formula; space group; functional; remark; result
triclinic C14H8N2O6U; P-1; r2SCAN+rVV10; -; E_form -0.54 eV per atom
orthorhombic palladium silver germanide Pd5AgGe2; Immm; r2SCAN meta-GGA; -; "Ag-site V_zz 3.22 ×10²¹ V/m²; EFG asymmetry parameter η at the Ag site 0.21; Ge-site V_zz 12.4 ×10²¹ V/m²; EFG asymmetry parameter η at the Ge site 0.37; Ge quadrupolar coupling constant C_Q (absolute value) 58.7 MHz; highest nuclear quadrupole resonance frequency of germanium 9.67 MHz"
trigonal rhodium telluride Rh5Te8; P-3m1; r2SCAN meta-GGA; -; "average QTAIM atomic volume of Rh 17.5 Å^3; average QTAIM atomic volume of Te 27.4 Å^3"
triclinic thallium cobalt iron chloride TlCoFe2Cl8; P-1; r2SCAN+U+rVV10; -; calculated E_gap with SO coupling 0.00 eV
spurrite (Ca5Si2O11C); -; r2SCAN meta-GGA; -; "elastic constant C44 56.8 GPa; elastic constant C55 48.4 GPa; elastic constant C66 34.4 GPa; elastic constant C15 9.3 GPa; elastic constant C25 -0.9 GPa; elastic constant C35 -2.2 GPa"
Tl3MoF7; Cm; r2SCAN+U; -; volume 18.5 Å3/atom
rhombohedral InSiTe; R-3m; r2SCAN+rVV10; -; "In-site V_zz -14.6 ×10²¹ V/m²; EFG asymmetry parameter η at the In site 0.00; In quadrupolar coupling constant C_Q (absolute value) 273 MHz; highest nuclear quadrupole resonance frequency of indium 45.5 MHz; Si-site V_zz -1.03 ×10²¹ V/m²; EFG asymmetry parameter η at the Si site 0.00"
trigonal Mo2TeS3; P3m1; r2SCAN+rVV10 shifted to the HSE06 gap; -; "calculated offset of the absorption onset above the band gap 1.14 eV; threshold energy for direct absorption of 10 per micrometer 1.83 eV; α at 589 nm (direct transitions only) 17 per μm; theoretical maximum power conversion efficiency of a 0.5 μm thick solar cell from direct absorption 6.4 %"
tetragonal Bi2LaO4At; P4/mmm; r2SCAN meta-GGA; -; "n(La 5d) per atom summed over filled states 1.1; centroid of the occupied La 5d PDOS (E_VBM = 0) -3.48 eV; n(La 4f) per atom summed over filled states 0.2; centroid of the occupied La 4f PDOS (E_VBM = 0) -2.28 eV; n(Bi 6s) per atom summed over filled states 1.7; centroid of the occupied Bi 6s PDOS (E_VBM = 0) -9.27 eV"
tetragonal intermetallic La4YGa5; P4/mmm; r2SCAN meta-GGA; -; "ε_2 at 3 eV excluding the intraband (Drude) term 10; ε_2 at 5 eV excluding the intraband (Drude) term 5.8"
monoclinic MgPTe3; C2/m; r2SCAN+rVV10; -; "in-plane m_e* 0.37 m_e; electron DOS mass m_de 0.77 m_e; 300 K effective density of conduction-band states N_C 1.7e+19 cm^-3; energy separation to the next conduction band 0.16 eV; hole effective mass 0.66 m_e; m_h* (∥ layers) 0.48 m_e"
monoclinic intermetallic Ca2Ni2In; C2/c; r2SCAN meta-GGA; -; bulk modulus K 61 GPa
rhombohedral lithium dysprosium sulfide LiDyS2; R-3m; HSE06 hybrid DFT; 4f levels left out; calculated VBM–CBM gap 2.84 eV
rhombohedral intermetallic LaMgAg2; R-3m; r2SCAN meta-GGA; -; "ε_2 at 0.5 eV excluding the intraband (Drude) term 37; ε_2 at 0.75 eV excluding the intraband (Drude) term 24; ε_2 at 1 eV excluding the intraband (Drude) term 20; ε_2 at 1.25 eV excluding the intraband (Drude) term 19; ε_2 at 1.5 eV excluding the intraband (Drude) term 19; ε_2 at 2 eV excluding the intraband (Drude) term 12"
orthorhombic intermetallic TiV2Co; Immm; r2SCAN meta-GGA; -; "CIE L* 81; CIELAB red-green coordinate a* 0.00; CIELAB b* (+ yellow, − blue) 3; CIELAB chroma C* 3"
tetragonal ZnAuCu2Mg2Sc2; P-4m2; r2SCAN meta-GGA; -; "Mg quadrupolar coupling constant C_Q (absolute value) 0.783 MHz; highest nuclear quadrupole resonance frequency of magnesium 0.208 MHz; Zn-site V_zz -0.18 ×10²¹ V/m²; EFG asymmetry parameter η at the Zn site 0.00; Zn quadrupolar coupling constant C_Q (absolute value) 0.525 MHz; highest nuclear quadrupole resonance frequency of zinc 0.157 MHz"
monoclinic scandium zirconium indium carbide Sc2Zr4In3C3; C2/c; r2SCAN meta-GGA; -; calculated VBM–CBM gap 0.00 eV
SrRh3Si7; R-3c; r2SCAN meta-GGA; -; "Sr-site V_zz 4.36 ×10²¹ V/m²; EFG asymmetry parameter η at the Sr site 0.00; Sr quadrupolar coupling constant C_Q (absolute value) 32.1 MHz; highest nuclear quadrupole resonance frequency of strontium 5.36 MHz; Rh-site V_zz -4.61 ×10²¹ V/m²; EFG asymmetry parameter η at the Rh site 0.37"
monoclinic PdY4PSe2; P2/m; r2SCAN meta-GGA; -; "average QTAIM atomic volume of Y 15.8 Å^3; average QTAIM atomic volume of Pd 32.5 Å^3; average QTAIM atomic volume of P 31.1 Å^3; average QTAIM atomic volume of Se 32.2 Å^3"
KSnS4; P21/c; r2SCAN+rVV10; -; centroid of the occupied S 3p PDOS (E_VBM = 0) -2.80 eV
tetragonal intermetallic ScZr2Co3; P4/mmm; r2SCAN meta-GGA; -; "n(Sc 3d) per atom summed over filled states 1.9; occupied Sc 3d band centre relative to E_F -1.85 eV; n(Zr 4d) per atom summed over filled states 3.2; occupied Zr 4d band centre relative to E_F -2.42 eV; n(Co 3d) per atom summed over filled states 7.8; occupied Co 3d band centre relative to E_F -2.22 eV"
orthorhombic intermetallic TiCuZnGa; Pmmm; r2SCAN meta-GGA; -; "CIE L* 70; CIELAB red-green coordinate a* 1; CIELAB b* (+ yellow, − blue) 3; CIELAB chroma C* 3"
hexagonal Sc4C2SbS; P-6m2; r2SCAN meta-GGA; -; "Sc 3d partial density of states at the Fermi level per eV per Sc atom 0.22; C 2p partial density of states at the Fermi level per eV per C atom 0.011; Sb 5s partial density of states at the Fermi level per eV per Sb atom 0.012; Sb 5p partial density of states at the Fermi level per eV per Sb atom 0.29; S 3p partial density of states at the Fermi level per eV per S atom 0.009"
tetragonal intermetallic Li3WRh4; I4/mmm; r2SCAN meta-GGA; -; "average QTAIM atomic volume of Li 2.8 Å^3; average QTAIM atomic volume of W 14.2 Å^3; average QTAIM atomic volume of Rh 19.9 Å^3"
tetragonal La7GeBi2N2; I4/mmm; r2SCAN+rVV10; metallic, and in good metals electrons carry most of the heat; "ratio of bulk to shear moduli (K/G) 1.94; longitudinal speed of sound 3.84 km s⁻¹; transverse sound velocity 2.12 km s⁻¹; average speed of sound 2.37 km s⁻¹; Debye characteristic temperature 233 K; minimal lattice thermal conductivity (k_min) 0.49 W/m·K"
monoclinic WInSrBaO6; C2/c; r2SCAN+U; -; mean W spin magnetic moment including the spin polarization it induces 1 μ_B
monoclinic calcium plutonium bromide CaPuBr4; C2/m; r2SCAN+rVV10; -; calculated E_gap with SO coupling 0.00 eV
monoclinic thallium copper aluminum fluoride TlCuAlF6; C2; r2SCAN meta-GGA; -; "m_h* (∥ b) 20 m_e; m_h* at 15° from [10−1] 29 m_e"
orthorhombic In3PS3; Pmn21; r2SCAN+rVV10; -; "elastic constant C44 18.2 GPa; elastic constant C55 25.3 GPa; elastic constant C66 4.3 GPa"
rhombohedral K2GeO6H6; R-3; r2SCAN meta-GGA; -; "m_e* (∥ ab) 0.45 m_e; m_e*[001] 0.44 m_e"
triclinic C4H12N10O8; P-1; r2SCAN+rVV10; -; "effective mass of holes at 15° to the b-axis 2.1 m_e; hole band mass in a direction inclined at 6° to [100] 7.2 m_e; hole effective mass at 6° from the normal to the ab plane 17 m_e"
orthorhombic sodium strontium chloride Na4SrCl6; Cmcm; r2SCAN meta-GGA; -; "n(Cl 3p) per atom summed over filled states 5.8; centroid of the occupied Cl 3p PDOS (E_VBM = 0) -0.98 eV"